Calculated properties

Crystal & Space group & System & Theory & Surface energy σ [J m-2] \\
\hline
CaFeGe2O6 & C2/c & (001) surface, 7.8 Å film & GGA-PBEsol & 0.86 \\